Computed values

Calculations on tetragonal ZrO2 (P42/nmc) (-1% biaxial strain relative to the polar phase's (101) plane, lowest-energy orientation for this phase) with HSE06 on r2SCAN+rVV10 geometries (remark: not checked against measurements) yield a computed bandgap energy of 5.73 eV.

Calculations on the polar Pca2₁ phase of ZrO2 with 6.25 cat.% Mg and compensating vacancies on 3.12% of O sites (zero stress, single Zr30Mg2O62 SQS, lowest-energy unconstrained switching path found, 32 f.u. reversed) with HSE06 on r2SCAN+rVV10 geometries yield a computed bandgap energy (at the transition state) of 5.46 eV.

With HSE06 on r2SCAN+rVV10 geometries, we obtain for wurtzite ZnO ((0001) film at +3% biaxial strain) (remark: this method missed its lab check) a computed bandgap energy of 2.57 eV.

With PBEsol, we obtain for antipolar orthorhombic (Pbca) Hf0.5Zr0.5O2 with Gd on 6.25% of the cation sites and F on 3.12% of the anion sites (stress-free, one quasi-random Hf15Zr15Gd2O62F2 cell) (remark: not checked against measurements; 4f levels left out) a computed bandgap energy (counting any defect levels) of 3.96 eV.

Calculations on Ti-substituted Pca2₁ Hf0.5Zr0.5O2, 6.25% of cation sites ((111) film, +3% biaxial strain, Hf15Zr15Ti2O64 SQS cell, homogeneous polarization switching via Pbcm with O crossing the cation planes) with HSE06 on r2SCAN+rVV10 geometries yield a computed bandgap energy (at the transition state) of 4.56 eV.

With HSE06 on r2SCAN+rVV10 geometries, we obtain for HfO2 in the tetragonal P42/nmc structure with Yb replacing 18.8% of the cations, charge-balanced by vacancies on 4.69% of the O sites (fully relaxed Hf26Yb6O61 supercell, one special quasi-random structure) (remark: not checked against measurements; the tetragonal cell is distorted, and is tetragonal only on average; nearer to cubic than to tetragonal; 4f levels left out) a computed bandgap energy (counting any defect levels) of 5.91 eV.

With LDA, we obtain for polar orthorhombic (Pca21) Hf0.5Zr0.5O2 with Ce on 6.25% of the cation sites (clamped to the polar phase's (001) plane at 0% biaxial strain, in its own lowest orientation, one quasi-random Hf15Zr15Ce2O64 cell) (remark: not checked against measurements) a computed bandgap energy (counting any defect levels) of 2.15 eV.

With HSE06 on r2SCAN+rVV10 geometries, we obtain for antipolar orthorhombic HfO2 (space group Pbca) with substitutional scandium at 6.25% of cation sites, charge-compensating vacancies at 1.56% of O sites and uncompensated vacancies at another 1.56% of O sites (fully relaxed Hf30Sc2O62 supercell, one special quasi-random structure) (remark: not checked against measurements) a computed bandgap energy (counting any defect levels) of 2.11 eV.

With r2SCAN, we obtain for Si-substituted Pca2₁ Hf0.5Zr0.5O2, 6.25% of cation sites ((001) film, -2% epitaxial strain, one Hf15Zr15Si2O64 SQS supercell) (remark: not checked against measurements) a computed bandgap energy (counting any defect levels) of 4.42 eV.

With HSE06 on r2SCAN+rVV10 geometries, we obtain for Mg and Ta co-doped wurtzite AlN (8.33% and 4.17% of cation sites, respectively) (fully relaxed Al42Mg4Ta2N48 supercell, one special quasi-random structure) (remark: this method missed its lab check) a computed bandgap energy (counting any defect levels) of 4.24 eV.

With HSE06 on r2SCAN+rVV10 geometries, we obtain for rutile TiO2 (pseudomorphic (001) layer, equibiaxial strain +1%, crystal symmetry I212121) (remark: not checked against measurements; its symmetry isn't settled) a computed bandgap energy of 3.42 eV.

With HSE06 on r2SCAN+rVV10 geometries, we obtain for antipolar orthorhombic Hf0.5Zr0.5O2 (space group Pbca) with substitutional yttrium at 6.25% of cation sites, charge-compensating vacancies at 1.56% of O sites and uncompensated vacancies at another 1.56% of O sites (fully relaxed Hf15Zr15Y2O62 supercell, one special quasi-random structure) (remark: not checked against measurements) a computed bandgap energy (counting any defect levels) of 1.92 eV.

Calculations on calcium-doped Hf0.5Zr0.5O2, monoclinic P21/c polymorph, 6.25% cation-site substitution, 3.12% of O sites vacant as compensation (coherent with the (001) plane of the polar phase at -2% biaxial strain, in its own most stable orientation, one SQS supercell (Hf15Zr15Ca2O62)) with PBEsol (remark: not checked against measurements) yield a computed bandgap energy (counting any defect levels) of 3.79 eV.

With HSE06 on r2SCAN+rVV10 geometries, we obtain for wurtzite GaN alloyed with B at 2.08% of the cation sites (zero stress, single Ga47BN48 SQS, lowest-energy unconstrained switching path found, 48 f.u. reversed) a computed bandgap energy (at the transition state) of 3.15 eV.

Calculations on the polar Pca2₁ phase of Hf0.5Zr0.5O2 with 6.25 cat.% Al and compensating vacancies on 1.56% of O sites (fully relaxed Hf15Zr15Al2O63 supercell, one special quasi-random structure) with LDA (remark: not checked against measurements) yield a computed bandgap energy (counting any defect levels) of 3.61 eV.

Calculations on wurtzite ZnO with Li on 8.33% of the cation sites and In on 8.33% of the cation sites (stress-free, one quasi-random Zn40Li4In4O48 cell, uniform polarization reversal through the layered hexagonal structure) with HSE06 on r2SCAN+rVV10 geometries yield a computed bandgap energy (at the transition state) of 2.20 eV.

Calculations on the antipolar Pbca polymorph of HfO2 co-substituted with lanthanum (3.12% of metal sites) and gadolinium (3.12% of metal sites) and compensated by oxygen vacancies (1.56% of oxygen sites) (fully relaxed Hf30LaGdO63 supercell, one special quasi-random structure) with HSE06 on r2SCAN+rVV10 geometries (remark: not checked against measurements; 4f levels left out) yield a computed bandgap energy (counting any defect levels) of 5.24 eV.

With HSE06 on r2SCAN+rVV10 geometries, we obtain for Mg and Si co-doped wurtzite AlN (4.17% and 4.17% of cation sites, respectively) (stress-free, single Al44Mg2Si2N48 special quasirandom structure, collective polarization reversal through the hexagonal-BN-like intermediate) a computed bandgap energy (at the transition state) of 4.48 eV.

With r2SCAN, we obtain for rock salt-type AlN:Ga (50% of cations) (fully relaxed Al24Ga24N48 supercell, one special quasi-random structure) (remark: the same calculation in HSE06 missed its lab check) a computed bandgap energy (counting any defect levels) of 2.65 eV.

With HSE06 on r2SCAN+rVV10 geometries, we obtain for m-phase HfO2 (P21/c) with a titanium content of 12.5% of all cations (coherent with the (001) plane of the polar phase at +2% biaxial strain, in its own most stable orientation, one SQS supercell (Hf28Ti4O64)) (remark: not checked against measurements) a computed bandgap energy (counting any defect levels) of 4.59 eV.

With HSE06 on r2SCAN+rVV10 geometries, we obtain for Te-doped anatase TiO2 (2 Te replacing Ti per 8 f.u.) (SQS, no configurational averaging, zero stress, space group: P-1) (remark: not checked against measurements) a computed bandgap energy of 3.50 eV.

Calculations on α-PbO2-type TiO2 with 1 Ga and 1 V both substituting for Ti per 8 formula units (lowest in energy of the arrangements tried, cell shape and volume relaxed, space group P1) with HSE06 on r2SCAN+rVV10 geometries (remark: not checked against measurements; the α-PbO2-type cell's phonons weren't tested) yield a computed bandgap energy of 3.58 eV.

With HSE06, we obtain for the polar Pca2₁ phase of HfO2 with 9.38 cat.% Zn and compensating vacancies on 4.69% of O sites (fully relaxed Hf29Zn3O61 supercell, one special quasi-random structure) (remark: not checked against measurements) a computed bandgap energy (counting any defect levels) of 5.09 eV.

With HSE06 on r2SCAN+rVV10 geometries, we obtain for wurtzite Al0.67Sc0.33N alloyed with La at 8.33% of the cation sites ((0001) film, -1% epitaxial strain, one Al28Sc16La4N48 SQS supercell) (remark: this method missed its lab check) a computed bandgap energy (counting any defect levels) of 3.84 eV.

Calculations on rutile TiO2 with 3 Ti replaced by Zr in a supercell of 8 formula units (one quasirandom arrangement, vanishing stress tensor, sp. gr. Cm) with PBEsol (remark: not checked against measurements) yield a computed bandgap energy of 2.27 eV.

With HSE06 on r2SCAN+rVV10 geometries, we obtain for Zr-doped anatase TiO2 (6 Zr replacing Ti per 8 f.u.) (SQS, no configurational averaging, zero stress, space group: P-1) (remark: not checked against measurements) a computed bandgap energy of 4.45 eV.

With PBEsol, we obtain for In-doped layered hexagonal GaN (33.3% of cation sites, layers held flat) (pinned to the wurtzite polymorph's (0001) surface mesh, biaxial in-plane strain of +1%, cation disorder from a single Ga32In16N48 SQS) (remark: the same calculation in HSE06 missed its lab check) a computed bandgap energy (counting any defect levels) of 1.07 eV.

With r2SCAN, we obtain for monoclinic (P21/c) Hf0.5Zr0.5O2 with Y on 6.25% of the cation sites, Ce on 3.12% of the cation sites and compensating vacancies on 1.56% of the O sites (stress-free, one quasi-random Zr15Hf14Y2CeO63 cell) (remark: not checked against measurements) a computed bandgap energy (counting any defect levels) of 2.16 eV.

Calculations on the nonpolar orthorhombic Pbcn polymorph of Hf0.25Zr0.75O2 at an Ce cation fraction of 3.12% (fully relaxed Zr24Hf7CeO64 supercell, one special quasi-random structure) with HSE06 on r2SCAN+rVV10 geometries (remark: not checked against measurements) yield a computed bandgap energy (counting any defect levels) of 4.23 eV.

With r2SCAN+rVV10, we obtain for polar orthorhombic (Pca21) ZrO2 with Ti on 12.5% of the cation sites ((111) film at -2% biaxial strain, one quasi-random Zr28Ti4O64 cell) (remark: not checked against measurements) a computed bandgap energy (counting any defect levels) of 3.43 eV.

Calculations on antipolar orthorhombic (Pbca) HfO2 with Al on 6.25% of the cation sites and compensating vacancies on 1.56% of the O sites (clamped to the polar phase's (001) plane at 0% biaxial strain, in its own lowest orientation, one quasi-random Hf30Al2O63 cell) with HSE06 on r2SCAN+rVV10 geometries (remark: not checked against measurements) yield a computed bandgap energy (counting any defect levels) of 5.35 eV.

With LDA, we obtain for tetragonal (P42/nmc) HfO2 with Gd on 6.25% of the cation sites, Sc on 6.25% of the cation sites and compensating vacancies on 3.12% of the O sites (stress-free, one quasi-random Hf28Gd2Sc2O62 cell) (remark: not checked against measurements; the tetragonal cell is distorted, and is tetragonal only on average; 4f levels left out) a computed bandgap energy (counting any defect levels) of 4.16 eV.